Simulation summary

* the aqueous cleavage of the Ta-O bond of TaO(OH)2-OTaO(OH)2 (a cluster model of Ta2O5) by F⁻, 3 further explicit waters, etchant at 1 mol/L, an alternative to the lowest path found, a path on which the metal first binds the new group: r²SCAN-D4/SMD//B3LYP-D4 (remark: this method missed its lab check; the metal has fewer neighbors than in many solids, so may react far more easily than its film; the metal may hold too few waters; ωB97M-V's barriers on metals are below measured ones; forms with a further bridge, which can be much lower, were left out) largest free energy barrier at 25 °C measured from the reactants or any preceding minimum 48.8 kJ/mol
* α-quartz SiO2 in P3221, C on Si's site next to Mg on Si's site, charge -1, spin 1/2, about C1 symmetry, nucleus: O with 2 Si at 1.61 to 1.62 Å, 2.52 Å from the atom with the most spin: r²SCAN on HSE06 geometries quadrupolar coupling constant χ of oxygen-17 -4.88 MHz, spin-up minus spin-down electron count in the atom's Voronoi cell 0.056 electrons
* wurtzite AlN with Mg on 6.25% of the cation sites and compensating vacancies on 2.08% of the N sites, stress-free, one quasi-random Al45Mg3N47 cell: r²SCAN+rVV10 mean Z*⊥(Al), perpendicular to c 2.51 e, average Born effective charge of Al along the c axis 2.66 e, mean Z*⊥(Mg), perpendicular to c 1.79 e, average Born effective charge of Mg along the c axis 1.99 e, mean Z*⊥(N), perpendicular to c -2.52 e, average Born effective charge of N along the c axis -2.67 e
* gaseous RuO2I, name: iododioxoruthenium: ωB97X-D3(BJ) Hirshfeld charge on Ru 0.61 e, Hirshfeld atomic charge of each O -0.28 e, Hirshfeld charge on I -0.06 e, Hirshfeld spin on Ru 0.60, integrated spin density on each O atom (Hirshfeld partitioning) 0.09, Hirshfeld spin on I 0.22
* gaseous IrCp(CO)(NMe3), name: carbonyl(cyclopentadienyl)(trimethylamine)iridium: ωB97X-D3(BJ) Hirshfeld charge on Ir 0.00 e, Hirshfeld charge on the Cp ligand -0.09 e, q_Hirshfeld(CO) -0.17 e, Hirshfeld charge on the trimethylamine ligand 0.25 e
* gaseous TaF4(NHtBu), name: (tert-butylamido)tetrafluorotantalum: ωB97M-V//ωB97X-D3(BJ) Ta 5d character of the added electron's orbital in the geometry-optimised anion 72 %, F 2p character of the added electron's orbital in the geometry-optimised anion 13 %, proportion of the additional electron's orbital in the relaxed negative ion not described by the free atoms' occupied shells 8 %, root-mean-square (RMS) radius of the orbital occupied by the extra electron in the geometry-optimized anion 1.5 Å
* formation of Pt(CH3)2(NH2)2 from Pt(CH3)2 and N2H4 by gas-phase oxidative addition: PW6B95-D3(BJ)//ωB97X-D3(BJ) (remark: the same calculation in ωB97M-V missed its lab check on activation energies; spin-contaminated) relative enthalpy ΔH of the singlet TS in step 2 of 2 at 298 K (separated reactants as zero) 56.3 kJ/mol
* dissociation of adsorbed CH3CHCH2 into adsorbed CH3CCH2 and H on the N/Ti-terminated TiN(100) surface: rev-vdW-DF2 (remark: not checked against measurements) reaction energy E_rxn, non-interacting separate adsorbates 1.06 eV
* elementary step Al(CH3)2Cl* + TiBr4* → Al(CH3)2BrCl* + TiBr3* on the Al-terminated (110) surface of γ-TiAl: RPBE//rev-vdW-DF2 (remark: may include the slab's own magnetism; the program warned about an electronic state; close to its periodic image, so may depend on the cell's size; only an estimate, as no saddle converged; further bonds break past the saddle) reaction barrier referenced to the separately adsorbed reactants 1.21 eV
* t-phase ZrO2 (P42/nmc) with 6.25% Sr (cation-site basis) and 3.12% compensating O vacancies (O-site basis), clamped to the polar phase's (001) plane at -2% biaxial strain, in its own lowest orientation, one quasi-random Zr30Sr2O62 cell: HSE06 on r²SCAN+rVV10 geometries (remark: not checked against measurements) theoretical bandgap energy (counting any defect levels) 5.64 eV
* dissociation of adsorbed C2H5 into adsorbed CH3CH and H on the Co/Si-terminated CoSi2(110) surface: optB88-vdW//rev-vdW-DF2 (remark: not checked against measurements) reaction energy E_rxn, non-interacting separate adsorbates 0.01 eV
* cubic Al3Sc in Pm-3m, freestanding (100) thin film (t = 1.02 nm), 5 atomic layers, both faces Al-terminated: RPBE on rescaled r²SCAN geometries (remark: this method missed its lab check on elements' work functions) WF 4.27 eV
* the gas-phase reaction RuCp2 + Si(OH)4 → Ru(OSi(OH)3)Cp + CpH, second reactant: a molecular model of a silanol, in a model with no Si-H; surface modeled: silica: r²SCAN-D4//ωB97X-D3(BJ) (remark: not checked against measurements; the new group bends back onto the metal, which a surface may not allow) 298 K reaction enthalpy 221.7 kJ/mol
* clean Ru(0001) compared with amorphous SiO2 with an OH density of 4.1 nm⁻², initial uptake of tricarbonyl(trimethylenemethane)ruthenium after the inhibitor N,N-dimethylaniline (100 Pa; a full layer wherever it stays), precursor at 10 Pa: transition-state theory on optB88-vdW//r²SCAN+rVV10 (no better than guessing on published processes) (remark: r2SCAN+rVV10 missed its lab check on sticking probabilities; first steps on ideal surfaces, not a film's selectivity; one patch of a glass that a learned potential made; the reference surface relaxed to a lower form; the slab has a lower form; this approach missed its lab check on selectivity; uptake on Ru(0001) is rough) log10 of the uptake rate ratio of Ru(0001) to SiO2 at 150 °C -9.9
* alpha-Al2O3, native O interstitial next to a native O interstitial (O_i–O_i), charge -1, spin 1/2, about C1 symmetry, nucleus: Al with 6 O at 1.84 to 2.04 Å, 1.85 Å from the atom with the most spin: HSE06 (remark: this charge is never the stable one) ²⁷Al CQ -5.58 MHz, η_EFG 0.45, spin-up minus spin-down electron count in the atom's Voronoi cell -0.008 electrons, atomic s spin population ρs (PAW sphere) -0.003 electrons, p-orbital spin population in the atom's PAW sphere -0.004 electrons, d-orbital spin population in the atom's PAW sphere -0.001 electrons
* bare Cu(111), reaction HfI4 → HfI3* + I* at a full inhibitor layer of ethanol (bound by EtOH → C2H5O* + ½ H2; 4.7 per nm²), 1.48 nm² cell, gas at 10 Pa: transition-state theory on rev-vdW-DF2//r²SCAN+rVV10 (remark: not checked against measurements; from a constrained structure, not a true saddle; includes a rearrangement of the surface; the inhibitors move aside, over an unknown barrier; with estimated vibrations) lg of the reactive collision probability at the surface at 250 °C 0.0
* NH2- and NH-covered beta-phase Si3N4(0001) (6.0 and 6.0 per nm², respectively), Si atom (in C6H15O3Si; bonded to 3 O, and to N of the surface) of the adsorbed product of the step N-H* + Si(OEt)4 → N-Si(OEt)3* + EtOH, coverage 0.67 per nm²: HSE06 ΔSCF on r²SCAN+rVV10 geometries (remark: its lab check passed, but had no case like this; the product may have lower forms) silicon 2p3/2 ionisation energy referred to the adsorbate-free surface's vacuum level after calibration against a single measured line 106.10 eV, EB(Si 2p3/2) − EB(substrate Si 2p3/2) 1.42 eV
* amorphous In-Ga-Zn oxide (In:Ga:Zn = 3:1:1), In atom (bonded to 5 O; 3.53 Å from the defect) at interstitial H (charge +1; as a hydroxyl; nearest metals Ga at 2.5 Å, Zn at 2.6 Å, In at 2.7 Å, In at 2.9 Å and In at 3.1 Å): r²SCAN (remark: not checked against measurements; a learned potential made the glass; without the cell's charged background, about 0.2 eV higher per unit of positive charge; with the core hole its sign may differ) initial-state indium 1s core-electron binding energy minus its mean value in the film without defects 0.34 eV, initial-state contribution to the In 1s binding energy shift, referenced to the same atom with no defect present 0.05 eV
* Al2SiO5 glass, reaction Si-O + NH3 → Si-NH2 + H-O of one molecule with one Si-O bond, at one 1.57 Å bond picked as typical, with the attacked Si bonded to 4 O, and the leaving O to 1 Si and 1 Al at an angle of 162° to the bond: transition-state theory on r²SCAN+rVV10 (remark: not checked against measurements; a learned potential made the glass; other bonds change too; the search is unsure in glasses with a metal; includes the molecule's move from another atom, where it may react more easily; the attacked bond doesn't fully break; no tunnelling or back reaction) lg k at 400 °C (rate constant k in s⁻¹, reactant molecule already beside the bond) -15.1, lg k at 900 °C (rate constant k in s⁻¹, reactant molecule already beside the bond) -3.2
* β-Ga2O3 in C2/m, interstitial Fe, charge +1, 3 unpaired electrons, no free-carrier scattering, averaged over directions: HSE06 (partly with r²SCAN force constants) + T-matrix and Boltzmann transport (remark: the same calculation in r2SCAN missed its lab check on dopants that give free carriers; the defect's scattering is probably a little low; leaves out scattering by the defect's spin or reorientation; rough, as an atom is too loosely held to be harmonic) κL at 300 K with 1 × 10¹⁷ defects/cm³ 16.2 W/m·K, lattice thermal conductivity (LTC) with 1 × 10^18 defects/cm^3 at T = 300 K 16.2 W/m·K, lattice thermal conductivity at 300 K for a defect concentration of 1 × 10¹⁹ cm⁻³ 15.5 W/m·K, lattice thermal conductivity at 300 K for a defect concentration of 1 × 10²⁰ cm⁻³ 12.4 W/m·K, kL (300 K, defect conc. 1e21 cm⁻³) 6.52 W/m·K
* an isolated pair of neutral Sn and Hg atoms, lowest electronic state found, relative to the separate atoms: scalar-relativistic LDA (remark: not checked against measurements) interaction energy at a separation of 0.9 Å 520.7 eV, interaction energy at a separation of 1 Å 331.5 eV, interaction energy at a separation of 1.1 Å 215.3 eV, interaction energy at a separation of 1.2 Å 140.6 eV, interaction energy at a separation of 1.3 Å 90.92 eV, interaction energy at a separation of 1.4 Å 58.52 eV
* free-standing (001) slab of polar orthorhombic (Pca21) HfO2 with 6 cation layers, polar axis c, 1×2 cell, with 2 × (OH⁻ added on the positive face and H⁺ added on the negative face), doped with 2 La for Hf and 1 O vacancy per 52 Å² cell, dopants in the outermost cation layer at the polarization's positive face: LDA on r²SCAN+rVV10 geometries (remark: not checked against measurements; sensitive to the arrangement of H) change in vacuum-level offset upon doping (positive-polarization face minus negative-polarization face) -0.36 eV
* one Rh atom on unsupported monolayer 1H-MoS2 with a 21.8° tilt boundary of pentagon-heptagon pairs, Mo-Mo bonded, where it lands: r²SCAN+rVV10 (remark: this method missed its lab check) vertical distance from the sheet midplane 1.31 Å
* the gas-phase ion-pair formation e⁻ + TiCp(OH)3 → Ti(OH)3⁺ + Cp⁻ + e⁻: r²SCAN-D4//ωB97X-D3(BJ) (remark: not checked against measurements) thermochemical threshold at 0 K 8.50 eV